Co₂AsTe₂ [P6₃/mmc, hexagonal], (0001) surface plane, no spin | r²SCAN+rVV10 | workfunction: 4.88 eV
SrZn₂Sb₂ (strontium zinc antimonide) [P-3m1, trigonal] | r2SCAN meta-GGA | modulus of rigidity: 19 GPa | E-modulus: 51 GPa
Hf3ZrN [Cm], interstitial O | r2SCAN meta-GGA | binding energy E_b of one inserted O atom: 5.73 eV | lattice volume expansion due to a single oxygen interstitial: -0.2 Å^3 | difference in total cell magnetic moment (with minus without one interstitial O atom): 0.00 μ_B
Cu₂ZnGeTe₃S [Cm, monoclinic], Beᵢ defect | r²SCAN+rVV10, against HSE06's band edges | donor depth below E_c: 0.44 eV | deepest defect energy level (above the VBM or below the CBM, whichever is closer): 0.05 eV
PrTeSe₂ [Cmcm, orthorhombic] | r²SCAN+D4 | crystal density: 6.49 g/cm³ | decomposition energy (negative if stable): 43 meV atom⁻¹ | N(E_F): 0.17 per eV per atom
Ba₁₅PbZr₄Ti₁₂O₄₈ [R3m, rhombohedral] | HSE06 hybrid DFT | E_f: -3.22 eV/atom
Cu3Au-type ScPt₃ | r²SCAN with the RPA's correction | mean energy of a vacancy set including the random-phase approximation correction: 2.12 eV
IrGe₄ (iridium germanide) [P3₁21, trigonal], Hᵢ defect | r2SCAN meta-GGA | binding energy E_b of one inserted H atom: -0.58 eV | lattice volume expansion due to a single hydrogen interstitial: 5.3 Å^3 | difference in total cell magnetic moment (with minus without one interstitial H atom): 0.00 μ_B
hexagonal GeSb₄Te₇ [P-3m1, trigonal], start: HSE06 | G₀W₀@HSE06 with spin-orbit coupling | energy margin of the topological classification (G0W0): 0.20 eV | signed inversion gap at the G0W0 level (negative when bands are inverted): 0.20 eV
Au2SnTeS2 [Imm2], (051) surface | r²SCAN+rVV10 | E_surf: 0.29 J/m2
NbXe₈I₇F₅₆ [I4, tetragonal], (1 1 2) surface plane | r²SCAN+rVV10 | E_surf: 0.17 J/m2
CdZn₂O₃ (cadmium zinc oxide) [Cmc2₁, orthorhombic] | r2SCAN meta-GGA | calculated band gap E_g: 0.68 eV
antifluorite Mg₂Ge | r2SCAN meta-GGA | E_f: -0.35 eV/atom [experimental value: formation enthalpy -115 kJ/mol]
intermetallic Sc₄RuCu₃ [P4/mmm, tetragonal] | r2SCAN meta-GGA | atomic volume: 16.8 Å³ per atom
Zn₅Te₄Se [P3m1, trigonal], In_Zn defect | r²SCAN+rVV10, against HSE06's band edges | donor depth below E_c: 0.35 eV | deepest defect energy level (above the VBM or below the CBM, whichever is closer): 0.35 eV | defect emission peak energy: 0.83 eV | defect capture barrier E_b (classical): 0.52 eV
Co8Pt [Cmcm] | r²SCAN+rVV10 | magnetic moment per atom: 1.64 μB/atom
orthorhombic HoRhO₃ | r2SCAN meta-GGA | crystal density: 9.33 g/cm³ | decomposition energy (negative if stable): -51 meV atom⁻¹
SrCaMgP2 [Cmc21], La on Ca's site | the study of a defect (r²SCAN, against HSE06's band edges) | defect formation energy at mid-gap under the most favorable growth conditions: 0.05 eV
intermetallic LuPt₂Cu₃ [R3m, rhombohedral], (01-12) surface plane | r²SCAN+rVV10 | E_surf: 2.07 J/m2
KPrMo₂O₈ (potassium praseodymium molybdenum oxide) [I-4, tetragonal] | r2SCAN meta-GGA (remark: 4f levels left out) | calculated band gap E_g: 3.80 eV
BaMg2Ga2N4 [P4/m] | r²SCAN+rVV10 | crystal density: 5.31 g/cm³ | decomposition energy (negative if stable): -27 meV atom⁻¹ | atomization energy per atom: 4.31 eV/atom
Pd4Ag7Au [P1] | r²SCAN+rVV10 | magnetic moment per atom: 0.00 μB/atom
YHf₂N₃ (yttrium hafnium nitride) [P6₃/mmc, hexagonal] | r2SCAN meta-GGA | bulk modulus K: 230 GPa
Sc₅In₂O₂ (scandium indium oxide) [Imma, orthorhombic] | r2SCAN meta-GGA | atomic volume: 19.1 Å³ per atom